[r²SCAN] CaCoC2 in Amm2: enthalpy of formation = -0.1 eV/atom
[HSE06] rhombohedral LuBi(BO3)2 in #148: enthalpy of formation = -2.5 eV/atom
[r²SCAN] orthorhombic HfMnSi in #62: enthalpy of formation = -0.7 eV/atom
[r²SCAN] hexagonal titanium monosulfide in #187: enthalpy of formation = -1.7 eV/atom; vs observed: TiS (P63/mmc): formation enthalpy -65 kcal/mol (298 K)
[r2SCANh] orthorhombic Ag2SnSe2S in #36: enthalpy of formation = -0.3 eV/atom
[r2SCAN+rVV10] orthorhombic BaPtBi in #62: enthalpy of formation = -0.8 eV/atom
[r2SCAN+U] triclinic CrTi7F24 in #2: enthalpy of formation = -3.6 eV/atom
[r²SCAN] HgIn4P4S in R3m: enthalpy of formation = -0.4 eV/atom
[GGA-PBEsol] orthorhombic La3AlGe in #26: enthalpy of formation = -0.5 eV/atom
[r2SCANh] orthorhombic HfV2O6 in #60: enthalpy of formation = -3.1 eV/atom
[r²SCAN] NbCu4Sn in F-43m, no spin: enthalpy of formation = 0.2 eV/atom
[r²SCAN] tetragonal Zr2Cu2Si3 in #129: enthalpy of formation = -0.6 eV/atom